PBEsol+DMFT gives Ni3FePt4 [P4/mmm, No. 123] a largest long-lived d-shell local moment in the paramagnetic state of 2.692 Bohr magnetons and a max. instantaneous d moment of 2.901 Bohr magnetons.
r2SCAN predicts that SrPtP6 [C2/m, No. 12] has a ρ of 4.467 g/cm³, an average nearest-neighbour interatomic distance of 2.358 Å, an a of 8.331 Å, a lattice parameter b of 8.033 Å, a unit cell dimension c of 6.213 Å and a conventional-cell β of 123.1 °.
PBEsol predicts that BaLaAlO4 [I4mm, No. 107] has a mean atomic volume of 13 A^3/atom.
LDA gives CaTiPt6 [P4/mmm] a density of states N(E) averaged over approximately EF ± 0.2 eV of 0.718 states/eV per atom.
HSE06+BSE predicts that YGeTaO6 [P312, No. 149] ((0001) plane strained biaxially by -3%, remaining dimensions unchanged) has a binding energy of the first direct exciton of 0.714 eV, an optical gap (lowest bright exciton) of 4.952 eV, an E_onset (α = 10 μm⁻¹) of 4.890 eV, a reflectance R at λ = 589 nm of 13.13 % and a refractive index at a wavelength of 589 nm of 2.137.
mBEEF gives MnPtS2 [R-3m, No. 166] (opposite spins on successive (11-20) layers) (remark: doubtful: it includes the strain energy of another functional's geometry) a ΔE vs. FM start of 188.1 meV per Mn atom.
r2SCAN gives Ba2ZnAl [Imm2] (-2.25% biaxial strain in the (100) plane, other dimensions held) an average nearest-neighbour interatomic distance of 2.999 Å.
SevenNet-l3i5 (machine-learned potential) gives NiCu5 [Cmmm, No. 65] (at p = 5 GPa) a mean atomic volume of 11 A^3/atom.